Simulation summary

Task: estimate the DFT-PBEsol result for AgHg2GaSe4 (I-42m).
Answer: elastic stiffness coefficient c44 22.86 GPa, polycrystalline Poisson's ratio ν (Hill average) 0.367, vL (polycrystal) 3.326 km s⁻¹, transverse sound velocity vt of the polycrystalline aggregate 1.525 km s⁻¹ and Debye temperature from elastic wave velocities 171.4 K